First-principles data

crystal; case; functional; remark; result
amorphous HfO2 (6.7 OH/nm²) after the reaction O-H* + Ru(PhEt)(Et-chd) → O-Ru(PhEt)(Et-chd·H)*; reaction Ru(PhEt)(Et-chd·H)* + H2 → RuH(PhEt)* + Et-chd·H2, at a gas pressure of 10 Pa, in a 1.19 nm² simulation cell; transition-state theory on rev-vdW-DF2//r²SCAN+rVV10; "not checked against measurements; a lower path may exist; one patch of a glass that a learned potential made; the precursor's own reaction is doubtful; the saddle may be that of another motion"; "Arrhenius activation energy of the reaction from the adsorbed state (250 °C) 1.13 eV; log10 of the rate constant of the reaction from the adsorbed state in s⁻¹ (250 °C) 1.1; log10 of the reaction probability per collision (250 °C) -12.2"
amorphous SiO2 with 4.1 OH per nm²; "reaction O-H* + Y(MeCp)3 → O-Y(MeCp)2* + MeCpH (Y(MeCp)3 = tris(methylcyclopentadienyl)yttrium) at a full inhibitor layer of (dimethylamino)trimethylsilane (bound by SiMe3(NMe2) + H* → SiC3H9* + C2H7N; 2.8 per nm²), less one molecule per cell,, 1.45 nm² cell, gas at 10 Pa"; transition-state theory on rev-vdW-DF2//r²SCAN+rVV10; "not checked against measurements; one patch of a glass that a learned potential made; the slab has a lower form; with estimated vibrations"; "Arrhenius activation energy of the reaction from the adsorbed state (250 °C) 0.86 eV; log10 of the rate constant of the reaction from the adsorbed state in s⁻¹ (250 °C) 2.8; log10 of the reverse rate constant in s⁻¹ (250 °C) 5.8; log10 of the reaction probability per collision (250 °C) -8.2"